DFT results

DD-r²SCAN run on diamond cubic Si [#227], Au_{Si}–Te_{Si} center, ground-state structure at each charge state q finished: lowest eigenvalue of the elastic dipole tensor in charge state 0 (positive for lattice expansion) = 4.8 eV, middle principal value of the elastic dipole tensor Pij at q = 0 (positive = expands the crystal) = 11.7 eV, largest principal value of the elastic dipole tensor in charge state 0 (positive for lattice expansion) = 13.6 eV
DFT (r2SCAN) run on Hf1 O4 Zr1 [#7], C_{O}–Y_{Zr} center, chemically ordered alloy, most stable configuration at every charge state (remark: not checked against measurements) finished: minimum principal component of the elastic dipole tensor, charge state -1, Fermi level at the valence band maximum (positive for expansion) = 5.7 eV, middle principal elastic dipole moment at charge -1, Fermi level at VBM (sign convention: positive expands the crystal) = 10.9 eV, largest principal value of the elastic dipole tensor in charge state -1 with the Fermi level at the VBM (positive for lattice expansion) = 23.1 eV
hybrid DFT (HSE06) run on alpha-quartz SiO2, Al_{Si}–F_{O} center, ground-state structure at each charge state q (remark: the supercell may bias an open shell's anisotropy; not checked against measurements) finished: minimum principal component of the elastic dipole tensor, charge state +1, Fermi level at the valence band maximum (positive for expansion) = -1.2 eV, middle principal elastic dipole moment at charge +1, Fermi level at VBM (sign convention: positive expands the crystal) = 1.7 eV, largest principal value of the elastic dipole tensor in charge state +1 with the Fermi level at the VBM (positive for lattice expansion) = 5.4 eV
DFT (r2SCAN) run on 3C-SiC [#216], Au_{Si}, ground-state structure at each charge state q (remark: the spin is unsure; not checked against measurements) finished: minimum principal component of the elastic dipole tensor, charge state -1, Fermi level at the valence band maximum (positive for expansion) = 10.2 eV, middle principal elastic dipole moment at charge -1, Fermi level at VBM (sign convention: positive expands the crystal) = 10.9 eV, largest principal value of the elastic dipole tensor in charge state -1 with the Fermi level at the VBM (positive for lattice expansion) = 18.4 eV
hybrid DFT (HSE06) run on baddeleyite-type HfO2, In_{Hf}–Li_{i} center, ground-state structure at each charge state q (remark: the supercell may bias an open shell's anisotropy; not checked against measurements) finished: minimum principal component of the elastic dipole tensor, charge state +1, Fermi level at the valence band maximum (positive for expansion) = 3.5 eV, middle principal elastic dipole moment at charge +1, Fermi level at VBM (sign convention: positive expands the crystal) = 7.9 eV, largest principal value of the elastic dipole tensor in charge state +1 with the Fermi level at the VBM (positive for lattice expansion) = 11.3 eV
hybrid DFT (HSE06) run on wurtzite GaN [P63mc], Mg on Ga's site next to Zn on Ga's site, in its lowest form at each charge (remark: the pair may not be bound; not checked against measurements) finished: minimum principal component of the elastic dipole tensor, charge state -2, Fermi level at the valence band maximum (positive for expansion) = 5.8 eV, middle principal elastic dipole moment at charge -2, Fermi level at VBM (sign convention: positive expands the crystal) = 6.0 eV, largest principal value of the elastic dipole tensor in charge state -2 with the Fermi level at the VBM (positive for lattice expansion) = 9.2 eV
DD-r²SCAN run on rhombohedral LaAlO3 [#167], Ca_{La}–Ca_{La} center, ground-state structure at each charge state q (remark: rough, as the host's stress is far from linear; the supercell may bias an open shell's anisotropy; not checked against measurements) finished: minimum principal component of the elastic dipole tensor, charge state -1, Fermi level at the valence band maximum (positive for expansion) = -11.0 eV, middle principal elastic dipole moment at charge -1, Fermi level at VBM (sign convention: positive expands the crystal) = -3.2 eV, largest principal value of the elastic dipole tensor in charge state -1 with the Fermi level at the VBM (positive for lattice expansion) = -0.8 eV
hybrid DFT (HSE06) run on zinc-blende InP [F-43m], interstitial Sn, in the lowest form on its migration path (remark: a rival form or path lies close; the same calculation in r2SCAN missed its lab check) finished: lowest eigenvalue of the elastic dipole tensor in charge state 0 (positive for lattice expansion) = 6.9 eV, middle principal value of the elastic dipole tensor Pij at q = 0 (positive = expands the crystal) = 15.7 eV, largest principal value of the elastic dipole tensor in charge state 0 (positive for lattice expansion) = 23.2 eV